DFT results

MS1 predicts that the (100) surface of YRh2As2 (P4/nmm) (8.3 Å film) has a work function φ of 4.1 eV.
DFT-PBEsol predicts that the (11-20) surface of LaAg2Zn (R-3m) (9.1 Å film) has a work function φ of 3.7 eV.
DFT-r2SCAN gives the (10-11) surface of In2Se (P-3m1) (8.9 Å film) a work function φ of 3.8 eV.
DFT-PBEsol predicts that a (100)-oriented surface of tetragonal LaCo2P2 (P4/nmm) (film thickness 4.0 Å) has a work function φ of 3.6 eV.
DFT-HSE06 predicts that a (110) film of Mn2Fe3Co2 (about 11 Å thick (on the ordered crystal's own axes)) (remark: doubtful) has a work function φ of 4.3 eV.
DFT-r2SCAN predicts that a (001)-oriented surface of tetragonal Ta2W (I4/mmm) (film thickness 14.6 Å) has a work function φ of 4.0 eV.
DFT-r2SCAN predicts that a (001)-oriented surface of cubic PdPS (P2_13) (film thickness 5.8 Å) has a work function φ of 5.2 eV.
DFT-PBEsol gives a (110)-oriented surface of tetragonal V5Cr3 (P4/mmm) (film thickness 8.2 Å) a work function φ of 4.8 eV.
optB88-vdW predicts that a slab model of the (010) surface of Ta5Sn (roughly 14 Å in thickness, corresponding to a {110} face of the cubic parent) has a work function φ of 4.6 eV.
DFT-PBEsol gives a (10-10)-oriented surface of hexagonal Hf2ZnC (P6_3/mmc) (film thickness 5.6 Å) a work function φ of 3.8 eV.
DFT (LDA) predicts that a (110)-oriented surface of tetragonal VPdAu (I4mm) (film thickness 3.9 Å) has a work function φ of 4.8 eV.
r²SCAN+SOC gives the (10-10) surface of Ta3V3Rh2 (R32) (4.0 Å film) a work function φ of 4.1 eV.